With HSE12, we obtain for Ag substituting for Au in Au2Cu13 [P-1] (1 in 4) an average DOS within approximately ±0.4 eV of the Fermi level of 0.220 states/eV per atom.

With PBEsol, we obtain for CrCo2Ga [Fm-3m] an average DOS within approximately ±0.4 eV of the Fermi level of 0.973 states/eV per atom, a spin polarization around the Fermi energy of 82.57 % and a maximum local spin moment of 1.499 μ_B.

Calculations on the (001) facet of NiHfAs2 (nickel hafnium arsenide) [Pnma] (d_slab = 13.0 Å) with r2SCAN yield an avg. NN distance rNN of 2.444 angstrom, a film thickness measured between the outermost atomic centers of 11.97 angstrom and a shortest interatomic distance of 2.353 angstrom.

With r2SCAN+rVV10, we obtain for Fe substituting for Ni (11-fold site) in Ni2Sn [P63/mmc] (1 in 24) (remark: doubtful: it includes the strain energy of another functional's geometry) a ΔE_sub of 1.06 eV.

Calculations on the (010) facet of ClMnS2Sb [Pnma] (d_slab = 3.8 Å) with r2SCAN+rVV10 (remark: not the ground state) yield a VBM depth below vacuum of 6.02 eV.

Calculations on V12Mo2SiGe [Fm-3] with LAK (remark: doubtful: it includes the strain energy of another functional's geometry) yield an E_form of -0.16 eV per atom.

Calculations on the (10-11) facet of intermetallic La2Pd6Zn [P-3m1] (d_slab = 7.6 Å) with r2SCAN+SOC yield a specific surface energy of 1.30 J/m².

With PBEsol, we obtain for the (11-20) facet of CsY2TlSe4 (cesium yttrium thallium selenide) [P-6m2] (d_slab = 6.2 Å) a specific surface energy of 0.61 J/m².

With r2SCAN, we obtain for the (100) facet of CdHg4SSe4 [I-4m2] (d_slab = 8.6 Å) a theoretical min. direct gap of 0.948 eV.

With r2SCAN, we obtain for La substituting for Zr in reidite (ZrSiO4) [I41/a] (1 in 4) a cell parameter a of 4.798 angstrom, a length of lattice vector c of 10.97 angstrom, a ⟨d⟩ from the doped site to its 8 NNs of 2.429 angstrom and a relative variation of the volume per atom of 6.757 %.

Calculations on the (101) surface of Rb2TeCl6 [I4/m] (11.8 Å film) with PBEsol yield a VBM depth below vacuum of 6.16 eV.

Calculations on intermetallic LiAl3Cu12 [Im-3m] with vdW-DF3-opt1 (remark: doubtful: it includes the strain energy of another functional's geometry) yield a mixing enthalpy with respect to Pm-3m LiCu3 and Pm-3m AlCu3 of -10.81 meV per atom.

Calculations on a sheet of Bi3SbS2Te4 [Pm] (1 layer) with TASK (remark: doubtful) yield a VBM depth below vacuum of 5.20 eV.

Calculations on the (11-20) facet of Al4AsGaSb4 [R3m] (d_slab = 8.6 Å) with vdW-DF3-opt2 yield a theoretical band gap of 0.85 eV.

Calculations on a (10-10) slab of intermetallic Sr2NiCu (~7 Å thick, indexed on the ordered crystal's axes, outermost Cu replaced by Ag) with r2SCAN yield a work function φ of 2.82 eV.

With PET-MAD-S 1.6 (machine-learned potential), we obtain for intermetallic SrAu5Zn [I-4m2] a volume per atom of 19.8 Å³ per atom.